First-principles data

At the HSE06-D3(BJ)//r²SCAN+rVV10 level, the reaction O-Si(OEt)3* + H2O → O-Si(OH)(OEt)2* + EtOH (co-reactant's ligand exchange; following O-H* + Si(OEt)4 → O-Si(OEt)3* + EtOH; the grafted Si is bonded to one O of the surface) on α-cristobalite SiO2(101) with 4.9 single silanols per nm² (1.63 nm² cell) (remark: r2SCAN+rVV10 missed its lab check on barriers; a higher saddle may lie on the way; the saddle covers only part of the step) shows a barrier height referenced to the adsorbed state of 1.42 eV, an energy of the transition state above the separated reactants of 0.69 eV and a reverse barrier height with respect to the products in their adsorbed state of 0.69 eV.

At the RPBE//r²SCAN+rVV10 level, the reaction O-H* + SiH2(NEt2)2 → O-SiH2(NEt2)* + HNEt2 (first ligand exchange) on Si(100)-(2×1), with one OH and one H on each dimer, and every OH on the same side of the row (1.18 nm² cell) (remark: r2SCAN+rVV10 missed its lab check on barriers; crowded by its periodic images) shows a barrier height referenced to the adsorbed state of 0.68 eV, an energy of the transition state above the separated reactants of 0.94 eV and a reverse barrier height with respect to the products in their adsorbed state of 1.09 eV.

At the rev-vdW-DF2//r²SCAN+rVV10 level, the reaction Ta(NtBu)(NMe2)3 → C10H26N4Ta* + H* (by C-H scission; Ta(NtBu)(NMe2)3 = (tert-butylimido)tris(dimethylamido)tantalum) on bare Ru(0001) slab (slab cell with a surface area of 1.01 nm²) (remark: r2SCAN+rVV10 missed its lab check on barriers; crowded by its periodic images) shows a surface reaction barrier starting from the adsorbed state of 0.50 eV and a saddle-point energy relative to the isolated reactants of -2.78 eV.

According to HSE06-D3(BJ)//r²SCAN+rVV10, the etch step Cl2(g) → Cl (held as an anion, near the surface but with no covalent bond to it) + Cl (on the site's own Si and its neighbour Ge), with the surface's Si-Ge parted (the first reaction of Cl2 near the Si-Si back bond of (*Ge)(*GeCl)(*Si)SiCl) on Si0.5Ge0.5(100)-(2×1) with one Cl per dimer atom (A = 1.22 nm² per surface cell) (remark: r2SCAN+rVV10 missed its lab check on barriers; another bond may react more easily; one random arrangement of the alloy) has an E(TS) − E(adsorbed state) of 0.69 eV, a ΔE_TS (relative to the separated reactants) of 0.48 eV, an activation barrier in the reverse direction of 0.52 eV and an overall activation energy, taken as the largest climb from any state to a later one of 0.69 eV.

According to HSE06-D3(BJ)//r²SCAN+rVV10, the etch step (*N)2Si(OH)2 + H2O(g) → (*N)Si(OH)3 + *NH (H2O breaking the Si-N back bond; once the site has reacted with 1 H2O) on amorphous Si3N4 with NH2 and NH surface densities of 4.3 and 4.3 nm⁻² (reacting Si: initial d(Si-O) = 1.63, 1.66 Å, d(Si-N) = 1.75, 1.79 Å, 1.75 Å bond broken, 1.16 nm² supercell) (remark: r2SCAN+rVV10 missed its lab check on barriers; its edge-sharing tetrahedra may be unusually reactive; one patch of a glass that a learned potential made; one site of one small amorphous model; the surface is metastable, as it has a lower form) has an E_act (adsorbed reactants → TS) of 1.87 eV, a ΔE_TS vs. isolated reactants of 1.30 eV and a backward activation energy E_a,b of 1.20 eV.

According to r²SCAN+rVV10, the etch step *WO2 + *Cl → WO2Cl(g) (the W is an adatom, and takes Cl from the terrace) on (110) surface of tungsten carrying 5.3 Cl per nm² on the terrace (A = 1.13 nm² per surface cell) (remark: not checked against measurements) has an activation energy E_a of 0.73 eV and an energy barrier of the back reaction from the adsorbed products of 0.67 eV.

At the rev-vdW-DF2//r²SCAN+rVV10 level, the reaction OctSH → C8H17S* + H* (by S-H scission; OctSH = 1-octanethiol) on amorphous Al2O3 with 7.2×10¹⁴ OH/cm² (slab cell with a surface area of 2.22 nm²) (remark: r2SCAN+rVV10 missed its lab check on barriers; one patch of a glass that a learned potential made; the slab has a lower form) shows a surface reaction barrier starting from the adsorbed state of 0.64 eV and a saddle-point energy relative to the isolated reactants of -0.53 eV.

At the r²SCAN+rVV10 level, the reaction H2O(g) → OH* + H* (dissociative adsorption) at the two atoms of one dimer (bare As and bare As) on c(4×4)β reconstruction of clean GaAs(001) (the block's central dimer, A_cell = 1.28 nm²) (remark: this method missed its lab check on barriers) shows a barrier height referenced to the adsorbed state of 2.10 eV, an energy of the transition state above the separated reactants of 1.82 eV and a ΔE‡_rev of 0.60 eV.

According to ωB97M-V//r²SCAN+rVV10, the reaction P(SiH3)3(g) + Cl* → P(SiH3)2* + SiH3Cl(g) (exchange with a surface group; the two bonds swap partners) at a surface Ge atom on Cl-covered Ge(001)-2×1 (2.56 nm² cell) (remark: not checked against measurements) has a barrier height referenced to the adsorbed state of 0.61 eV, an energy of the transition state above the separated reactants of 0.10 eV, a reverse barrier height with respect to the products in their adsorbed state of 0.94 eV and a max(E_j − E_i) over all states i and later states j of the reaction path, including the desorbed state of 0.61 eV.